Calculated properties

Compound & Method & Remark & Result \\
\hline
C on S's site beside C on S's site in the same plane in free-standing monolayer 2H-MoS2 & r²SCAN+rVV10 & not checked against measurements & formation energy when neutral (from graphite and α-S) 7.72 eV \\
free-standing hexagonal BN monolayer with one N atom replaced by Se & HSE & depends on the cell's size; not checked against measurements & formation energy when neutral (from solid Se and N2 gas) 5.66 eV \\